{"compound": "YMgRu3Zn", "space_group": "R3m", "method": "DFT-r2SCAN", "remark": "the magnetic order is undecided", "net spin moment [μB per atom]": 0.31}
{"compound": "MgScAlSe4", "space_group": "Imma", "method": "DFT-r2SCAN", "net spin moment [μB per atom]": 0.00}
{"compound": "CaAg4MgO4", "space_group": "C2221", "method": "DFT-r2SCAN", "net spin moment [μB per atom]": 0.00}
{"compound": "KAuCl4", "space_group": "Cmcm, orthorhombic", "method": "DFT-HSE06", "net spin moment [μB per atom]": 0.00}
{"compound": "LaSi3As5", "space_group": "Pnma, orthorhombic", "method": "r2SCAN+rVV10", "net spin moment [μB per atom]": 0.00}
{"compound": "MgCo4Ni8Zn3", "space_group": "Pm-3m", "method": "DFT-r2SCAN", "remark": "the magnetic order is undecided", "net spin moment [μB per atom]": 0.00}
{"compound": "Cr2InAs3", "space_group": "Immm, orthorhombic", "method": "r2SCAN+rVV10", "remark": "the magnetic order is undecided", "net spin moment [μB per atom]": 1.03}
{"compound": "Pt3GeSe5", "space_group": "P-1", "method": "r2SCAN+rVV10", "net spin moment [μB per atom]": 0.00}
{"compound": "Y3Co13Al2", "space_group": "Cmmm, orthorhombic", "method": "DFT-r2SCAN", "net spin moment [μB per atom]": 0.42}
{"compound": "Ga2AlSbTe6", "space_group": "P2_1/c, monoclinic", "method": "r2SCAN+rVV10", "net spin moment [μB per atom]": 0.00}
{"compound": "CaCl2", "space_group": "Pbcn, orthorhombic", "method": "DFT-r2SCAN", "net spin moment [μB per atom]": 0.00}
{"compound": "FePdSb4", "space_group": "P2_1/c, monoclinic", "method": "r2SCAN+rVV10", "net spin moment [μB per atom]": 0.00}